r2SCAN+rVV10 run on non-crystalline SiO2 with 1 mol of OH per 6 mol of Si (simulation cell Si36O75H6), reaction Si-O + NH3 → Si-NH2 + H-O of one molecule with one Si-O bond, one bond chosen as representative, 1.62 Å long, coordination 4 O at the attacked Si and 2 Si at the leaving O, angle at that O 137° (remark: this method missed its lab check on reaction energies; the glass is a bond-switching model) finished: reaction energy relative to the gas-phase molecule and the pristine glass (negative = exothermic) = 0.68 eV
r2SCAN+rVV10 run on amorphous Si3N4 with 4.3×10¹⁴ cm⁻² NH2 and 4.3×10¹⁴ cm⁻² NH, reaction C11H19O2* + H2 → Hthd + H* at a full inhibitor layer of 2,2,6,6-tetramethyl-3,5-heptanedione (enol) (bound by Hthd + NH2* → C11H19O2* + NH3; 1.7 per nm²), surface cell area 1.16 nm² (remark: this method missed its lab check on layers' densities and losses; its edge-sharing tetrahedra may be unusually reactive; one patch of a glass that a learned potential made; the slab has a lower form) finished: ΔE, separated reactants → adsorbed products = 0.33 eV, ΔE_rxn (separated reactants → separated products) = 1.10 eV, reaction energy for desorption of the gaseous product = 0.78 eV
rev-vdW-DF2 run on reaction Ti(Cp)* → Ti* + (Cp)* on Si-terminated C54-TiSi2(111) (remark: this method puts whole depositions too far uphill; the surface itself rearranges) finished: ΔE_rxn (species adsorbed separately) = 1.96 eV
r2SCAN+rVV10//rev-vdW-DF2 run on loss of a C atom from CH3C(C)C(C)(CH3)O* to the Ru(0001) surface, leaving CH3C(C)C(CH3)O* + C* (remark: not checked against measurements) finished: ΔE_rxn (species adsorbed separately) = -0.65 eV
RPBE//rev-vdW-DF2 run on IrCl(CO)3* + AlH2* → Ir(CO)3* + AlH2Cl* on Ir(111) (remark: this method puts whole depositions too far uphill; a bond is so stretched that an adsorbate may be little more than its pieces) finished: ΔE_rxn (species adsorbed separately) = -1.77 eV
r2SCAN+rVV10 run on dried amorphous SiO2, with strained, exposed Si and 1.4 free OH per nm², reaction PH2(tBu) → PH(tBu)* + H* (opening one of the surface's Si-O bonds; PH2(tBu) = (tert-butyl)phosphine), 1.45 nm² cell (remark: not checked against measurements; one patch of a glass that a learned potential made; the slab has a lower form) finished: ΔE, separated reactants → adsorbed products = -0.81 eV
RPBE//rev-vdW-DF2 run on Al(CH3)3Cl(a) → Al(CH3)3(a) + Cl(a) on NiAl(110)-Al/Ni (remark: this method puts whole depositions too far uphill) finished: ΔE_rxn (species adsorbed separately) = 0.11 eV
rev-vdW-DF2 run on reaction Al(CH3CH(CH3)O)(C2H5)2* → Al(CH3CH(CH3)O)(C2H5)* + C2H5* on Al-terminated γ-TiAl(110) (remark: this method puts whole depositions too far uphill) finished: ΔE_rxn (species adsorbed separately) = -0.04 eV
RPBE//rev-vdW-DF2 run on the reaction cyclo[CH2CH2CH2CH2CH2]* → cyclo[CH2CH2CH2CH2CH]* + H* on Ni-terminated δ-Ni2Si(100) (axes b < a < c) (remark: not checked against measurements) finished: ΔE_rxn (species adsorbed separately) = 0.59 eV
rev-vdW-DF2 run on loss of one Si atom from adsorbed SiN(CH3)2 to the Mo(321) surface, leaving N(CH3)2* and Si* (remark: not checked against measurements) finished: ΔE_rxn (species adsorbed separately) = -0.83 eV
ωB97M-V//r2SCAN+rVV10 run on bare a-HfO2, reaction [C2H6N]* + HfCl4 → Cl* + [C2H6N]HfCl3* at a full inhibitor layer of (dimethylamino)trimethylsilane (bound by SiMe3(NMe2) → SiC3H9* + C2H6N*; 0.8 per nm²), surface cell area 1.19 nm² (remark: not checked against measurements; in the adsorbed product the ligand only bridges to the surface; one patch of a glass that a learned potential made; other bonds change too) finished: ΔE, separated reactants → adsorbed products = -4.05 eV
r2SCAN+rVV10//rev-vdW-DF2 run on the reaction MoHCp2* → MoH(Cp)* + (Cp)* on Mo/N-terminated β-Mo2N(001) (remark: this method puts whole depositions too far uphill) finished: ΔE_rxn (species adsorbed separately) = -0.46 eV